First-principles data

DD-PBE0 on HSE06 geometries gives an O-on-N substitution adjacent to a Fe-on-Ga substitution in wurtzite GaN (P63mc, hexagonal) (charge +1, spin 5/2, about Cs symmetry, nucleus: Ga with 4 N at 1.94 to 1.95 Å, 3.2 Å from the atom with the most spin, mean of 2 alike) (remark: the isotropic part lacks core polarization) an isotropic ⁶⁹Ga hyperfine coupling a of 7.21 MHz and an axial ⁶⁹Ga hyperfine coupling b (A∥ = a + 2b) of 1.23 MHz.
DD-PBE0 on HSE06 geometries predicts that a Zn-on-Ga substitution adjacent to a Cd-on-Ga substitution in cubic GaP (charge -1, spin 1/2, about Cs symmetry, nucleus: Ga with 4 P at 2.31 to 2.37 Å, 2.31 Å from the atom with the most spin, mean of 2 alike) (remark: the isotropic part lacks core polarization) has an isotropic ⁶⁹Ga hyperfine coupling a of -35.4 MHz and an axial ⁶⁹Ga hyperfine coupling b (A∥ = a + 2b) of -0.91 MHz.
HSE06 gives Au on Ga's site in zinc-blende GaAs (F-43m) (charge 0, spin 1, about C3v symmetry, nucleus: Ga with 4 As at 2.43 to 2.45 Å, 4.12 Å from the atom with the most spin, mean of 3 alike) (remark: the ground state is unsure; sensitive to the k-mesh; rough, as it's sensitive to the k-mesh; the isotropic part lacks core polarization) an isotropic ⁶⁹Ga hyperfine coupling a of -18.4 MHz and an axial ⁶⁹Ga hyperfine coupling b (A∥ = a + 2b) of -0.33 MHz.
PBEsol on HSE06 geometries gives In on Ga's site next to interstitial O in beta-Ga2O3 (C2/m) (charge -1, spin 1/2, on the Ga site with 6 O at a mean 2.00 Å, about C1 symmetry, nucleus: Ga with 6 O at 1.92 to 2.13 Å, 2.68 Å from the atom with the most spin) (remark: this charge is never the stable one; the isotropic part lacks core polarization) an isotropic ⁶⁹Ga hyperfine coupling a of -18.7 MHz and an axial ⁶⁹Ga hyperfine coupling b (A∥ = a + 2b) of -0.36 MHz.
HSE06 gives Ga on Al's site next to a vacancy of O in θ-Al2O3 (C2/m) (charge -1, spin 1/2, on the Al site with 4 O at a mean 1.77 Å and the O site with 3 Al at a mean 1.79 Å, about C1 symmetry, nucleus: Ga with 3 O at 1.91 to 1.99 Å and 1 Al at 2.42 Å, part of the defect, 3.11 Å from the atom with the most spin) (remark: the isotropic part lacks core polarization) an isotropic ⁶⁹Ga hyperfine coupling a of 1951 MHz and an axial ⁶⁹Ga hyperfine coupling b (A∥ = a + 2b) of 40.6 MHz.